Computed values

YAl₄N₅ (R3̄m), +2% (101̄0) biaxial strain, out-of-plane dimension fixed by DFT (PBE) -> total energy per atom referenced to zero strain 12.61 meV/atom, half-trace of the in-plane stress tensor (compression negative) 10.18 GPa
Ir₂Pb₂O₇ (Fd3̄m), biaxial ε∥ = +2%, (111) plane by DFT (PBEsol) -> total energy per atom referenced to zero strain 10.04 meV/atom, half-trace of the in-plane stress tensor (compression negative) 6.728 GPa
olivine LiFePO₄, +1.6% (100) biaxial strain, out-of-plane dimension fixed by PET-OMat-S (machine-learned potential) (remark: not the ground state) -> total energy per atom referenced to zero strain 3.359 meV/atom, half-trace of the in-plane stress tensor (compression negative) 3.020 GPa
YScIn₂N₄ (Pmm2), uniaxial strain ∥ [100]: +1.6%, transverse dimensions constant by PET-OMat-S (machine-learned potential) -> total energy per atom referenced to zero strain 3.356 meV/atom, uniaxial stress (tension positive) 5.051 GPa
TiSiO₄ (Cmmm), biaxial ε∥ = -1.6%, (010) plane by rigid-ion Morse (force field) -> total energy per atom referenced to zero strain 10.29 meV/atom, half-trace of the in-plane stress tensor (compression negative) -11.33 GPa
Hf₄PtS₈TeSe, freestanding sheet, biaxial in-plane strain ε = +0.75% by PET-OMat-S (machine-learned potential) -> total energy per atom referenced to zero strain 0.938 meV/atom, mean in-plane 2D stress (positive = tensile) 0.521 N/m
ordered HgS₀.₅Te₀.₅ (P3m1), biaxial ε∥ = -2%, (0001) plane by Stillinger-Weber (force field) -> total energy per atom referenced to zero strain 5.033 meV/atom, half-trace of the in-plane stress tensor (compression negative) -1.381 GPa
Ba2SrTi3O9 (P4/mmm), -1.5% uniaxial strain along [100] by rigid-ion Morse (force field) -> total energy per atom referenced to zero strain 1.300 meV/atom, uniaxial stress (tension positive) -2.246 GPa
In₂AlGaAsSb₃ (Amm2), applied [001]–[010] shear of +1.8% by DFT (PBEsol) -> total energy per atom referenced to zero strain 0.971 meV/atom, tangential stress 0.570 GPa
NiSi₂ (Fm3̄m), applied [001]–[110] shear of +3.6% by PET-OMat-S (machine-learned potential) -> total energy per atom referenced to zero strain 2.586 meV/atom, tangential stress 1.790 GPa
ordered Ga₀.₇₅Al₀.₂₅As (R3m), +2% axial strain in the [11̄00] direction by PET-MAD-S 1.6 (machine-learned potential) -> total energy per atom referenced to zero strain 3.019 meV/atom, uniaxial stress (tension positive) 2.098 GPa
In₂GaP₂Bi (P3m1), biaxial ε∥ = -0.5%, (0001) plane by SevenNet-l3i5 (machine-learned potential) -> total energy per atom referenced to zero strain 0.399 meV/atom, half-trace of the in-plane stress tensor (compression negative) -0.452 GPa
ordered Hf₀.₅Ti₀.₅O₂ (P2₁/m), +3.6% axial strain in the [010] direction by SevenNet-l3i5+D3(BJ) (machine-learned potential) -> total energy per atom referenced to zero strain 6.143 meV/atom, uniaxial stress (tension positive) 4.888 GPa
GeSi2N4 (Cc), +0.5% biaxial strain in the (010) plane by DFT (PBE) -> total energy per atom referenced to zero strain 0.642 meV/atom, half-trace of the in-plane stress tensor (compression negative) 2.436 GPa
LiCuBr₂, freestanding sheet, εyy = +1%, other strain components zero, y in-plane and ⊥ shortest lattice vector by MACE-MPA-0 (machine-learned potential) -> total energy per atom referenced to zero strain 0.233 meV/atom, uniaxial stress as force per unit width (positive for tension) 0.165 N/m
pyrite-type PtP₂, +3% (001) biaxial strain, out-of-plane dimension fixed by PET-OMat-S (machine-learned potential) -> total energy per atom referenced to zero strain 34.72 meV/atom, half-trace of the in-plane stress tensor (compression negative) 10.95 GPa